1. MgCu2SiTe3S (Cm), Te-site vacancy, on the 2a site, fractional coordinates 0.63, 0, 0.2: r2SCAN+rVV10 with HSE06 band edges (remark: further charges may be stable) trap level Et − Ev (2+/0) 0.21 eV, trap depth Ec − Et (2+/0) 1.51 eV